Simulation summary

At the DFT (r2SCAN) level, a (11-20)-oriented Ca4IrO6 surface (R-3c) shows an adsorption energy of H by r2SCAN of -0.863 eV, an adsorption energy of CO by r2SCAN of -2.32 eV and an adsorption energy of H less that of CO by r2SCAN of 1.46 eV.

At the DFT (r2SCAN) level, Bi16TiSn15O56 (P-1) shows a volume of 13.8 Å³/atom.

According to DFT (r2SCAN), ordered Hg0.2Cd0.8S (R3m) has a volume of 25.5 Å³/atom.

At the DFT (r2SCAN) level, a (001)-oriented Mn4Al11 surface (P-1) shows an adsorption energy of whole H2 in r2SCAN of -0.29 eV.

According to DFT (r2SCAN), Nb3GaSi (Cmmm) has a density of 7.67 g/cm³, an energy above competing phases of 2 meV/atom, a cohesive energy of 5.97 eV/atom and a states at Fermi level of 0.35 per eV per atom.

According to DFT (r2SCAN), a (11-2)-oriented Ni7Ir3 surface (C2/m) has a surface energy of 2.09 J/m2.

According to DFT (r2SCAN), TiV8 (I4/mmm) has a largest atomic moment of 0.66 μB, a magnetisation of 0.00 T, a size of the spin polarisation at Fermi level of 0.00 % and a lead of parallel spins over the best other order of -8 meV per magnetic atom.

According to SCAN, Hg2BeTe3 (Cmc21) has a density of 7.43 g/cm³.